## a-InGaZnO4 obtained at a quenching rate of 270 K ps⁻¹, O atom (neighbours Ga at 1.87 Å (which has 3 O), Zn at 2.04 Å (4 O), In at 2.18 Å (5 O), In at 2.29 Å (6 O); 3.25 Å from the defect) at an O vacancy (charge 0; the missing O was bonded to 1 In and 2 Ga; nearest metals Ga at 1.7 Å, In at 2.0 Å, Ga at 2.1 Å, Ga at 3.0 Å and Zn at 3.3 Å), 1 eV broadening, energy scale calibrated to ZnO's measured peak
r2SCAN with a full core hole results
remark: such values missed their lab check; a learned potential made the glass
photon energy at which the O K-edge absorption cross section first reaches 0.25 Mb: 531.49 eV
O K-edge XAS intensity-weighted average energy (IWAE, 528–548 eV): 538.74 eV
X-ray absorption peak energy E_p (O K edge, 1st of 3 peaks): 533.9 eV
O K-edge absorption peak energy (2nd of 3 peaks): 537.7 eV
photon energy at the 3rd of 3 O K-edge absorption maxima: 539.0 eV